Calculated properties

formula & space group & system & theory & result \\
\hline
calcium magnesium fluoride CaMgF4 & P4/mmm, no. 123 & +2% biaxial strain in the (100) plane & DFT (PBE) & E(ε) − E(0) 3.605 meV atom⁻¹; ⟨σ∥⟩ (tension positive) 2.701 GPa \\
BiSi2NbO8 & I-4m2, no. 119 & +1.5% uniaxial strain along [001] & PET-OMat-S (machine-learned potential) & E(ε) − E(0) 2.745 meV atom⁻¹; σ (uniaxial, tension positive) 4.867 GPa \\
magnesium aluminum nitride Mg3Al2N4 & C2/c, no. 15 & -0.75% biaxial strain in the (010) plane & PET-MAD-S 1.6 (machine-learned potential) & E(ε) − E(0) 0.641 meV atom⁻¹; ⟨σ∥⟩ (tension positive) -1.219 GPa \\
wurtzite GaAs & - & -0.75% uniaxial strain along [0001] & GFN1-xTB (tight binding) & E(ε) − E(0) 0.425 meV atom⁻¹; σ (uniaxial, tension positive) -0.797 GPa \\
ordered GaTe0.5Se0.5 & P6_3mc, no. 186 & +1.5% biaxial strain in the (0001) plane & PET-MAD-S 1.6+D3(BJ) (machine-learned potential) & E(ε) − E(0) 3.628 meV atom⁻¹; ⟨σ∥⟩ (tension positive) 1.399 GPa \\
tetragonal BaO2 & - & +0.8% biaxial strain in the (100) plane & DFT (PBEsol) & E(ε) − E(0) 0.650 meV atom⁻¹; ⟨σ∥⟩ (tension positive) 1.074 GPa \\
platinum selenide PtSe2 & - & nanosheet, +1% uniaxial strain in its plane, at right angles to a shortest lattice vector & GFN1-xTB (tight binding) & E(ε) − E(0) 0.577 meV atom⁻¹; in-plane uniaxial stress (+ tensile, − compressive) 0.463 N/m \\
lead fluoride PbF2 & Fm-3m, no. 225 & +1.5% biaxial strain in the (111) plane & DFT-LDA & E(ε) − E(0) 2.340 meV atom⁻¹; ⟨σ∥⟩ (tension positive) 1.535 GPa \\
GeSiN2O & P21 & +1% biaxial strain in the (100) plane & DFT-LDA & E(ε) − E(0) 1.743 meV atom⁻¹; ⟨σ∥⟩ (tension positive) 2.304 GPa \\
titanium chromium aluminum nitride Ti4CrAlN2 & P-6m2, no. 187 & +0.5% uniaxial strain along [0001] & MACE-MPA-0 (machine-learned potential) & E(ε) − E(0) 0.249 meV atom⁻¹; σ (uniaxial, tension positive) 1.236 GPa \\
CsSnCl2Br perovskite & P4/mmm, no. 123 & +3% biaxial strain in the (001) plane & DFT (r2SCAN) & E(ε) − E(0) 11.00 meV atom⁻¹; ⟨σ∥⟩ (tension positive) 1.600 GPa \\
cobalt molybdenum germanide CoMoGe2 & P2_1, no. 4 & -1% uniaxial strain along [010] & PET-OMAD-S (machine-learned potential) & E(ε) − E(0) 1.149 meV atom⁻¹; σ (uniaxial, tension positive) -2.587 GPa \\
CdHgZn6S8 & P3m1 & +4.5% shear strain between [11-20] and [1-100] & PET-OMAD-S (machine-learned potential) & E(ε) − E(0) 3.393 meV atom⁻¹; shearing stress 1.180 GPa \\
PbGeP2 & P3m1, no. 156 & -3.6% biaxial strain in the (0001) plane & PBE+D3(BJ) & E(ε) − E(0) 24.74 meV atom⁻¹; ⟨σ∥⟩ (tension positive) -4.245 GPa \\
CrB-type SrSi & - & +1.2% biaxial strain in the (100) plane & PET-OMAD-S (machine-learned potential) & E(ε) − E(0) 2.169 meV atom⁻¹; ⟨σ∥⟩ (tension positive) 1.013 GPa \\
ordered Ga0.5Al0.5Sb0.75P0.25 & P3m1, no. 156 & +1.5% biaxial strain in the (0001) plane & PET-OMat-S (machine-learned potential) & E(ε) − E(0) 4.571 meV atom⁻¹; ⟨σ∥⟩ (tension positive) 1.709 GPa \\
ordered Hg0.5Zn0.5Te & P-4m2, no. 115 & -2.25% uniaxial strain along [110] & PBE+D4 & E(ε) − E(0) 1.332 meV atom⁻¹; σ (uniaxial, tension positive) -0.573 GPa \\
ordered Ga0.5Al0.5P & P-4m2, no. 115 & +0.8% uniaxial strain along [100] & SevenNet-0 (machine-learned potential) & E(ε) − E(0) 0.350 meV atom⁻¹; σ (uniaxial, tension positive) 0.669 GPa \\
In2NAs & Pmn21 & +3.6% biaxial strain in the (001) plane, other dimensions held & MACE-MPA-0 (machine-learned potential) & E(ε) − E(0) 28.37 meV atom⁻¹; ⟨σ∥⟩ (tension positive) 5.450 GPa \\
AgLaNCl & R3m, no. 160 & +3% biaxial strain in the (0001) plane, other dimensions held & SevenNet-l3i5 (machine-learned potential) & E(ε) − E(0) 18.27 meV atom⁻¹; ⟨σ∥⟩ (tension positive) 4.435 GPa \\
W3Mo4 & Fmmm & +1.6% biaxial strain in the (001) plane & EAM (force field) & E(ε) − E(0) 11.94 meV atom⁻¹; ⟨σ∥⟩ (tension positive) 7.359 GPa \\
Fe6PdNi & P4/mmm & -4.5% biaxial strain in the (001) plane, other dimensions held & PET-OMat-S (machine-learned potential) & E(ε) − E(0) 26.05 meV atom⁻¹; ⟨σ∥⟩ (tension positive) -0.942 GPa \\
ordered Ge0.5Sn0.25Si0.25O2 & P1, no. 1 & -2.25% biaxial strain in the (001) plane & MACE-MPA-0 (machine-learned potential) & E(ε) − E(0) 3.366 meV atom⁻¹; ⟨σ∥⟩ (tension positive) -1.323 GPa \\
titanium aluminum oxide TiAlO3 & R3c, no. 161 & +1% uniaxial strain along [1-100] & SevenNet-l3i5 (machine-learned potential) & E(ε) − E(0) 0.661 meV atom⁻¹; σ (uniaxial, tension positive) 2.181 GPa \\
GaB4N3P2 & R3m, no. 160 & +2% biaxial strain in the (0001) plane & GFN1-xTB (tight binding) & E(ε) − E(0) 9.413 meV atom⁻¹; ⟨σ∥⟩ (tension positive) 7.567 GPa \\
lutetium tantalum oxide LuTaO4 & P2/c, no. 13 & +1.5% uniaxial strain along [100] & MACE-MPA-0 (machine-learned potential) & E(ε) − E(0) 1.484 meV atom⁻¹; σ (uniaxial, tension positive) 2.579 GPa \\
cesium tin sulfide Cs4SnS4 & P-43m, no. 215 & +1.5% uniaxial strain along [110], other dimensions held & PET-MAD-S 1.6 (machine-learned potential) & E(ε) − E(0) 0.601 meV atom⁻¹; σ (uniaxial, tension positive) 0.355 GPa \\
W2NbCrN4 & P3m1 & +2% biaxial strain in the (0001) plane & PET-OMat-S (machine-learned potential) & E(ε) − E(0) 15.45 meV atom⁻¹; ⟨σ∥⟩ (tension positive) 11.77 GPa \\
YPtBi intermetallic & F-43m, no. 216 & -2% uniaxial strain along [111] & optB88-vdW & E(ε) − E(0) 3.334 meV atom⁻¹; σ (uniaxial, tension positive) -2.169 GPa \\
MoRu11 intermetallic & R32, no. 155 & +1% uniaxial strain along [1-100] & PET-OMAD-S (machine-learned potential) & E(ε) − E(0) 1.872 meV atom⁻¹; σ (uniaxial, tension positive) 4.421 GPa \\
NaCl-type NaBr & - & -1.5% biaxial strain in the (111) plane & PET-MAD-S 1.6 (machine-learned potential) & E(ε) − E(0) 1.484 meV atom⁻¹; ⟨σ∥⟩ (tension positive) -0.603 GPa \\
demicheleite-(Cl) (BiSCl) & - & +4.5% uniaxial strain along [001], other dimensions held & PBE+D3(BJ) & E(ε) − E(0) 3.048 meV atom⁻¹; σ (uniaxial, tension positive) 0.875 GPa \\